Calculations on *SiBrCl₃ → *SiBrCl₂ + *Cl on Mo₃Si(110) (Si-terminated) with harmonic transition-state theory on rev-vdW-DF2 (remark: this method missed its lab check on barriers; an adsorbed state has a lower form, perhaps behind a barrier; DFT didn't follow the whole path) yield a decadic logarithm of the forward rate coefficient in s⁻¹ at 200 °C of 10.6, a decadic logarithm of the forward rate coefficient in s⁻¹ at 300 °C of 10.9 and a decadic logarithm of the forward rate coefficient in s⁻¹ at 400 °C of 11.1.
With r2SCAN + SOC, we obtain for Pd2Be [I4/mmm] (remark: not checked against measurements) a total EPC strength λ of 0.168, an a-axis transport EPC constant of 0.150, a λ_tr,c of 0.186 and a logarithmically averaged phonon energy ħω_log of 20.1 meV.
Calculations on a P_N center in orthorhombic Ta₃N₅ (8f position, CN = 4 (Ta), average neighbour distance 2.12 Å) with r²SCAN yield a nearest-neighbor P-N distance (charge state +6) of 1.63 Å, a displacement of P from the lattice site in charge state +6 of 2.02 Å, a nearest-neighbor P-N distance (charge state +4) of 1.70 Å, a displacement of P from the lattice site in charge state +4 of 2.03 Å, a nearest-neighbor P-Ta distance (charge state 0) of 2.30 Å and a displacement of P from the lattice site in charge state 0 of 0.47 Å.
Calculations on the gas-phase dissociative electron attachment e⁻ + Si(NH2)(OMe)2 → Si(NH2)(OMe)⁻ + OCH3 with B2GP-PLYP-D3(BJ)//ωB97X-D3(BJ) (remark: not checked against measurements) yield a 0 K thermochemical limit for the reaction of 3.38 eV.
With PBEsol + transition-state theory with r2SCAN vibrations, we obtain for an adsorbed Rh atom on Si-terminated RhSi(011) (MnP type) (non-reconstructed surface, lowest-γ termination) (remark: the same calculation in r2SCAN missed its lab check on pure metals' adatoms) a decimal logarithm of the defect diffusivity in cm²/s for surface migration along [100] at 300 °C of -16.2, a log10 of the surface mass-transport diffusivity δD (cm³/s) at 100 °C along [100], stoichiometric crystal of -50.2, a log10 of the surface mass-transport diffusivity δD (cm³/s) at 300 °C along [100], stoichiometric crystal of -35.9 and a log10 of the surface mass-transport diffusivity δD (cm³/s) at 400 °C along [100], stoichiometric crystal of -31.9.
Calculations on reacted H2O2 (split into 2 × OH (on Si)) on H/Si(111) (1 ML, one H on each top Si) (at a coverage of 0.87/nm²) with r2SCAN on r2SCAN+rVV10 geometries (remark: other products may be lower) yield a ΔE_vac relative to the adsorbate-free surface of -0.04 eV.
Calculations on a 180° ferroelectric domain wall lying in the (101̄0) plane of wurtzite ZnO ((10-10) inversion domain boundary, IDB* structure, ε_xx = ε_yy = +5% with z ∥ c) with LDA on r2SCAN+rVV10 geometries (remark: not checked against measurements) yield a domain-wall energy of 122.8 mJ/m² and a Peierls barrier of the domain wall per unit area of 99.5 mJ/m².
With HSE06 on r2SCAN+rVV10 geometries, we obtain for Mg and Si co-doped wurtzite GaN (12.5% and 12.5% of cation sites, respectively) (no applied stress, one quasirandom Ga₃₆Mg₆Si₆N₄₈ supercell, lowest-energy route found for polarity inversion of 48 f.u., path unconstrained) (remark: not checked against measurements) a ferroelectric switching barrier of 89.0 meV per formula unit.
With LAK on r2SCAN geometries, we obtain for Si3Ge (P-4m2) with P on 6.25% of the Ge sites (7.5×10²⁰ cm⁻³) (ordered alloy, periodic array of neutral dopants, at the undoped r2SCAN lattice, no spin-orbit coupling) (remark: the same calculation in HSE06 missed its lab check) a cc component of the optical mass tensor for undoped host bands rigidly filled to the same electron density of 0.439 m_e and an in-plane (⊥ c) electron optical mass for the rigid-band host at equal carrier concentration of 0.465 m_e.
With r2SCAN-D4/SMD//B3LYP-D4 with no outer waters, we obtain for the ligand exchange reaction [Au(H₂O)₂]⁺ + I⁻ → [AuI(H₂O)] + H₂O in water (remark: the same calculation in ωB97M-V/SMD missed its lab check; the method's mean absolute error on like measurements is 8.8 log units) a log₁₀ K_bind (25 °C) of 20.1.
With TASK on r2SCAN+rVV10 geometries, we obtain for a shorted capacitor of tetragonal (P4mm) KNbO3 (001) between Pd(001) electrodes (17 cation planes thick, ending in KO, fcc Pd strained to fit the film, abrupt single-domain model) (remark: not checked against measurements) an out-of-plane E-field in the film (negative if depolarizing) of -2.7 MV/cm.
With PBEsol on r2SCAN geometries, we obtain for Sn_i in amorphous Ti₃₇Al₂₇C₃₆ (relaxed from the largest voids, site-averaged) (remark: not checked against measurements; a learned potential made the glass) a heat of solution relative to bulk Sn of 1.11 eV.
With RPBE on r2SCAN+rVV10 geometries, we obtain for one Na atom on suspended single-layer 1T-SnS₂ with a closest-spaced pair of V_S, one per face (remark: the same calculation in r2SCAN+rVV10 missed its lab check) an energy at the top of the pass-through barrier, relative to the atom far from the sheet of -0.74 eV and a saddle-point energy for permeation through the sheet, relative to an adatom on the pristine sheet of 1.24 eV.
With HSE, we obtain for the Vac_In-N_O complex in monoclinic InGaZnO₄ [No. 10] (row-ordered Ga/Zn, charge state 0, S = 1, at the In site coordinated by 6 O (average 2.19 Å) and the O site coordinated by 1 Ga and 3 In (average 2.15 Å), approximately C1 symmetry) (remark: such values missed their lab check; not corrected for spin contamination; values under 150 MHz may be the supercell's) a spin-spin contribution to the zero-field splitting D of 34153 MHz and a spin-spin ZFS parameter abs(E_SS) of 111 MHz.
Calculations on Ge on Si's site next to interstitial F in alpha-quartz SiO2 [P3221] (charge 0, spin 1/2, about C1 symmetry, nucleus: F with 1 Ge at 1.82 Å and 1 O at 2.02 Å, part of the defect, 2.02 Å from the atom with the most spin) with r2SCAN on HSE06 geometries (remark: HSE06, which gave the structure, may spread the hole too far) yield an atomic spin population (Voronoi partitioning) of 0.243 electrons.
Calculations on the reaction HBr(g) → Br(surface) + 1/2 H2(g) on initially bare Si0.5Ge0.5(100), with buckled dimers (p(2×2)), after adsorbing 13.1 Br per nm² (cell area 1.23 nm²) with r2SCAN+rVV10 (remark: this method missed its lab check on metals; a rebuilt layer, which a real surface needn't reach; one random arrangement of the alloy) yield a cumulative average reaction energy up to this coverage, starting from zero of -1.11 eV.